HSE06 predicts that CrWSi4N8 (space group P-6m2) has a theoretical band gap Eg of 0.1 eV.

HSE06 gives Tl2ThF6 (space group P-62m) a theoretical band gap Eg of 4.7 eV.

DD-r²SCANH with spin-orbit coupling gives Ca3Y2Te6 (space group R-3m) a theoretical band gap Eg of 1.9 eV.

HSE06 gives BaSeS (space group Cc) a theoretical band gap Eg of 2.2 eV.

r²SCAN+rVV10 gives IrPSe (space group P213) a theoretical band gap Eg of 1.7 eV.

HSE06 predicts that K3O(NO2) (space group I4cm) has a theoretical band gap Eg of 1.3 eV.

r²SCAN+rVV10 predicts that KTl2PdCl5 (space group Imm2) has a theoretical band gap Eg of 1.1 eV.

r2SCAN gives Th2Ni3S2 (space group P21/m) a theoretical band gap Eg of 0.0 eV.